First-principles data

DFT-HSE06 gives Ba2BeF6 [P-3m1] a heat of formation of -3.70 eV/atom.
BEEF-vdW predicts that Na2Co2SnSe5 [C2] has a heat of formation of -0.48 eV/atom.
r²SCAN+U+rVV10 gives pyrochroite manganese(II) hydroxide [P-3m1] a heat of formation of -1.47 eV/atom. Experimentally, it has a formation enthalpy of -693.5 kJ/mol (298 K).
DFT-PBE gives Rb2BaVI6 [P21/c] a heat of formation of -1.25 eV/atom.
DFT-r2SCAN predicts that U2WC3 [R-3m] has a heat of formation of -0.26 eV/atom.
DFT-PBE predicts that cadmium telluride [Cmcm] has a heat of formation of -0.34 eV/atom. In the lab, CdTe (F-43m) shows a formation enthalpy of -92.5 kJ/mol (single crystal, 298 K).
DFT-r2SCAN predicts that TlGaO2 [I-42d] has a heat of formation of -1.54 eV/atom.
r²SCAN+rVV10 predicts that KCa(OH)3 [R3c] has a heat of formation of -1.79 eV/atom.
DFT-r2SCAN gives Ra2SbSe [I41/amd] a heat of formation of -1.47 eV/atom.
r²SCAN0 predicts that NaLi(BF4)2 [P21/c] has a heat of formation of -3.27 eV/atom.
DFT-r2SCAN gives Lu2Co11Ni6 [R-3m] a heat of formation of -0.15 eV/atom.
r²SCAN+U gives Sr5Co2Fe2O11 [Aea2] a heat of formation of -2.33 eV/atom.